Calculated properties

With r2SCAN, we obtain for the (110) surface of MoAl12 (space group Im-3) (another cut) an E_surf of 1.32 J/m2.

With r2SCAN, we obtain for the (001) face of Ca2AuSi (space group Amm2, orthorhombic) an E_surf of 0.61 J/m2.

With r2SCAN, we obtain for the (20-3) face of Er3Pt2 (space group C2/m, monoclinic) an E_surf of 1.07 J/m2.

Calculations on the (100) face of Mo2N (space group I41/amd, tetragonal) with r2SCAN+rVV10 yield an E_surf of 2.37 J/m2.

Calculations on the (100) face of cubic CaAuBi with PBE yield an E_surf of 0.59 J/m2.

Calculations on the (0001) surface of TiRe4OsN2 (space group R-3m) with r2SCAN yield an E_surf of 2.33 J/m2.

Calculations on the (110) face of Ta5Si2Sb (space group I4/mcm, tetragonal) with r2SCAN+rVV10 yield an E_surf of 2.41 J/m2.

With PBE, we obtain for the (101) surface of PtCd (space group P4/mmm) an E_surf of 0.99 J/m2.

With PBE, we obtain for the (0001) surface of CsNi2S4 (space group R-3m) an E_surf of 0.18 J/m2.

Calculations on the (001) face of YCuC (space group P42/mmc, tetragonal) with r2SCAN yield an E_surf of 1.82 J/m2.

With r2SCAN+rVV10, we obtain for the (101) face of BeInF3 (space group Pbca, orthorhombic) an E_surf of 0.28 J/m2.

Calculations on the (110) face of BaPaO3 (space group Pm-3m, cubic) with r2SCAN yield an E_surf of 0.63 J/m2.

With r2SCAN+rVV10, we obtain for the (102) surface of ThPd (space group Pnma) an E_surf of 1.47 J/m2.

Calculations on the (110) face of WTc6Pt (space group Fm-3m, cubic) with r2SCAN+rVV10 yield an E_surf of 3.16 J/m2.

Calculations on the (001) surface of K2PdO2 (space group Immm) with r2SCAN+rVV10 yield an E_surf of 0.59 J/m2.

With r2SCAN, we obtain for the (101) surface of TiB (space group Pnma) an E_surf of 3.04 J/m2.

With r2SCAN+rVV10, we obtain for the (311) surface of LaYNi4 (space group F-43m) (no spin) an E_surf of 1.58 J/m2.

Calculations on the (0001) face of BaTlGeH (space group P3m1, trigonal) with r2SCAN+rVV10 yield an E_surf of 0.64 J/m2.

With r2SCAN, we obtain for the (10-13) surface of Ti2ZnN (space group P63/mmc) an E_surf of 2.08 J/m2.

Calculations on the (001) surface of YGeBr2Cl3 (space group P21/m) with r2SCAN+D4 yield an E_surf of 0.14 J/m2.

Calculations on the (311) surface of CdSe (space group Fm-3m) with r2SCAN yield an E_surf of 0.38 J/m2.

Calculations on the (11-20) face of TbNi12B6 (space group R-3m, rhombohedral) (nonmagnetic calculation) with r2SCAN yield an E_surf of 2.42 J/m2.

Calculations on the (001) face of LiScHf2Ge2 (space group P-4m2, tetragonal) with PBE yield an E_surf of 1.35 J/m2.

Calculations on the (001) face of ThCr2Si2-type BaRu2As2 (a different cut) with r2SCAN yield an E_surf of 0.93 J/m2.

Calculations on the (001) face of NiPdO4 (space group P2/m, monoclinic) (nonmagnetic calculation) with r2SCAN+rVV10 yield an E_surf of 0.21 J/m2.

With r2SCAN, we obtain for the (010) face of Sr3Pd2As2 (space group Immm, orthorhombic) an E_surf of 0.45 J/m2.

With r2SCAN, we obtain for the (131) face of Nb3B3C (space group Cmcm, orthorhombic) an E_surf of 2.30 J/m2.

With r2SCAN, we obtain for the (001) face of La3Tl5 (space group Cmcm, orthorhombic) an E_surf of 0.84 J/m2.

With r2SCAN, we obtain for the (001) surface of Cs2NiCuAs2 (space group Pmc21) an E_surf of 0.35 J/m2.

Calculations on the (011) face of BaSiH2 (space group Pnma, orthorhombic) with r2SCAN+rVV10 yield an E_surf of 0.74 J/m2.

With PBE, we obtain for the (100) face of A15 V3Pt (space group Pm-3n, cubic) an E_surf of 2.63 J/m2.

With r2SCAN, we obtain for the (100) surface of WMnB (space group Pnma) an E_surf of 3.35 J/m2.